zinc-blende gallium monophosphide (F-43m, cubic), phosphorus vacancy defect (Vac_P), overall spin moment 1 μB when the defect charge is +2, 0 μB when it is +1
functional: r²SCAN
remark: one charge is never the lowest (negative U); one charge would lose its carrier to a band; from an extrapolated curve; such barriers missed their lab check, and real ones can be far lower
Marcus capture barrier (hole capture at charge +1): 0.23 eV

fluorinated (-111) facet of m-HfO2 (θ_F = 18.3 nm⁻²), surface F atom (bonded to Hf, and to Hf of the adsorbate; 0.4 Å above the adsorbate-free surface's top heavy atom) beside intact adsorbed Hf(NEtMe)4, adsorbed at a surface density of 0.76 × 10¹⁴ per cm²
functional: r²SCAN+rVV10
remark: the surface is metastable, as it has a lower form; a bond of the surface opens
bond length F-Hf: 1.99 Å
bond length F-Hf (to the adsorbate): 2.38 Å

rhombohedral perovskite lanthanum aluminium oxide, bismuth on the aluminum site, charge 0, atom: O with 1 Al at 1.78 Å, 1 Bi at 2.20 Å and 4 La at 2.40 to 3.26 Å, 2.2 Å from the defect
functional: HSE06 ΔSCF on r²SCAN geometries
remark: such values missed their lab check
core-level O 1s binding-energy shift (relative to the perfect crystal): -0.57 eV

tetragonal strontium titanium trioxide, manganese dopant on a titanium site (Mn_Ti), overall spin moment 3 μB when the defect charge is 0, 4 μB when it is -1
functional: HSE
remark: depends on the cell's size; may include a distortion of the host itself; such values missed their lab check
emission width at 0 K (hole capture at charge -1): 0.59 eV

Q³ α-cristobalite SiO2(101) surface (4.9 SiOH nm⁻²), band of the C-O stretch of CO bonded to Ru (the lower in wavenumber of 2 such; one mode per cell) at the reacting site after the step Ru(chd)(CO)3 → Ru(chd)(CO)2* + CO (chd = 1,3-cyclohexadiene), computational cell 1.6 nm² in area
functional: r²SCAN+rVV10
remark: not checked against measurements; the product may have lower forms
infrared intensity (per cell, field normal to the surface): 7.7 km/mol

gaseous FeF(CO)4, name: tetracarbonylfluoroiron
functional: G0W0@ωB97X-D3(BJ)//ωB97X-D3(BJ)
remark: not checked against measurements
binding energy of occupied level 19 (counted from the highest, with levels of like energy grouped): 32.9 eV
binding energy of occupied level 20 (counted from the highest, with levels of like energy grouped): 35.8 eV

SF6 on an initially clean (111) surface of Cu2O, molecularly adsorbed at 0.81 per nm²
functional: r²SCAN+rVV10
remark: at best metastable, as a reacted form is lower in r2SCAN+rVV10
deformation energy of the surface: 0.00 eV
deformation energy of the adsorbate: 0.01 eV
interaction energy of the deformed adsorbate and surface: -0.37 eV
nonlocal dispersion term of the adsorption energy: -0.26 eV

rutile GeO2 (P42/mnm) containing 2.2×10²¹ cm⁻³ substitutional Ce on Ge sites (6.25% site fraction), periodic array of neutral dopants, undoped r2SCAN lattice, site symmetry mmm, no SOC
functional: r²SCAN
remark: not checked against measurements; another form is close in energy, and other methods may prefer it; other states lie between the host-like edges
calculated gap between the doped cell's filled and empty bands (at the sampled k-points): 2.677 eV